* Ge2H12B2N2 [P21/c], at 3 GPa: rVV10 directionally averaged hole effective mass (harmonic mean) 1.274 m_0
* C12H10Cl2ZnN2O4 [P-1], +3% strain along [100], no Poisson relaxation: r2SCAN+D3(BJ) (remark: doubtful: the cell isn't fully relaxed) directionally averaged hole effective mass (harmonic mean) 1.823 m_0, ΔE vs. the undeformed cell 0.966 meV atom⁻¹, uniaxial stress (+ tensile, − compressive) 0.902 GPa
* Ba2Al2O5 [P4/mmm], with the lattice vectors of Ba2Sc2O5: LDA (remark: doubtful) directionally averaged hole effective mass (harmonic mean) 0.997 m_0
* Sn2Nb2O7 [C2/m]: r2SCAN directionally averaged hole effective mass (harmonic mean) 0.731 m_0
* HfSnPt2Se8 [P2/m]: r2SCAN+rVV10 directionally averaged hole effective mass (harmonic mean) 0.491 m_0
* Mg4CdSnS6 [P2/m], on the lattice of Mg4CdZnS6: r2SCAN directionally averaged hole effective mass (harmonic mean) 0.543 m_0
* C6H4ClN3 [Fdd2]: r2SCAN+D3(BJ) directionally averaged hole effective mass (harmonic mean) 3.925 m_0
* NaAgTa2N4 [P1], at p = 2 GPa: PBEsol directionally averaged hole effective mass (harmonic mean) 1.237 m_0
* AgHgS [Ima2]: TPSS directionally averaged hole effective mass (harmonic mean) 0.974 m_0, median energy of optical transitions 3.360 eV
* HfZr3Si2C6 [P3m1]: r2SCAN directionally averaged hole effective mass (harmonic mean) 0.600 m_0
* ordered Cs0.5Na0.5Br [P4/nmm], with the lattice vectors of CsAgBr2: PBEsol (remark: doubtful) directionally averaged hole effective mass (harmonic mean) 1.105 m_0
* Ga2Al4Sb5As [Cm]: r2SCAN directionally averaged hole effective mass (harmonic mean) 0.166 m_0
* Zn3P2O8 [P-1], ε_[010] = -1.5%, uniaxial: r2SCAN directionally averaged hole effective mass (harmonic mean) 1.716 m_0, ΔE vs. the undeformed cell 0.600 meV atom⁻¹, uniaxial stress (+ tensile, − compressive) -1.119 GPa
* Ga5N3O3 [Pmm2], on the lattice of Al5N3O3: r2SCAN (remark: doubtful) directionally averaged hole effective mass (harmonic mean) 2.128 m_0
* Tl2ZnF4 [I4/mmm]: PBEsol directionally averaged hole effective mass (harmonic mean) 1.617 m_0
* Ba2TlNbO6 [R-3], ε_[0001] = +1.6%, uniaxial: r2SCAN (remark: doubtful) directionally averaged hole effective mass (harmonic mean) 0.730 m_0
* BaAu2O2 [I41/amd]: PBEsol directionally averaged hole effective mass (harmonic mean) 0.362 m_0
* Ga2Al4P5As [P3m1]: r2SCAN directionally averaged hole effective mass (harmonic mean) 0.370 m_0, median energy of optical transitions 5.046 eV
* Al6N5As [R3], +0.5% equibiaxial strain in (0001): TASK directionally averaged hole effective mass (harmonic mean) 0.891 m_0
* YLuAl2O6 [P-3m1]: PBEsol directionally averaged hole effective mass (harmonic mean) 1.219 m_0
* Cd3Zn2Se3Te2 [Cm], ε_[100] = -0.75%, uniaxial: PBEsol directionally averaged hole effective mass (harmonic mean) 0.409 m_0, ΔE vs. the undeformed cell 0.326 meV atom⁻¹, uniaxial stress (+ tensile, − compressive) -0.447 GPa
* Zn8S6TeSe [Pm]: PBEsol directionally averaged hole effective mass (harmonic mean) 0.304 m_0
* C6H8O4 [P1], at p = 4 GPa: rMGGAC (remark: doubtful) directionally averaged hole effective mass (harmonic mean) 4.285 m_0
* LiAlSiS4 [I-4]: MS0 (remark: doubtful) directionally averaged hole effective mass (harmonic mean) 1.662 m_0
* GeClBr [C2/m], at p = 4 GPa: GLLB-SC directionally averaged hole effective mass (harmonic mean) 1.058 m_0
* NaNbO3 [P4mm], +1.8% shear strain between [001] and [110]: r2SCAN (remark: doubtful) directionally averaged hole effective mass (harmonic mean) 1.579 m_0
* LiNbS2 [P-6m2]: MVS directionally averaged hole effective mass (harmonic mean) 0.635 m_0
* Cd5ZnS2Te4 [Cm], +3% equibiaxial strain in (001): r2SCAN directionally averaged hole effective mass (harmonic mean) 0.315 m_0, average in-plane stress (tensile positive) 2.316 GPa
* beta-BeO, (100) in-plane biaxial strain of +3%, no out-of-plane cell relaxation: r2SCAN directionally averaged hole effective mass (harmonic mean) 1.273 m_0, median energy of optical transitions 14.57 eV, ΔE vs. the undeformed cell 19.11 meV atom⁻¹, average in-plane stress (tensile positive) 14.02 GPa
* ZnTiN2 [Pna21]: SG4 directionally averaged hole effective mass (harmonic mean) 1.441 m_0
* BiPbF7 [P-1]: GLLB-SC (remark: doubtful) directionally averaged hole effective mass (harmonic mean) 3.070 m_0
* C16H4Cl4N4 [P-1]: rVV10 (remark: doubtful) directionally averaged hole effective mass (harmonic mean) 1.196 m_0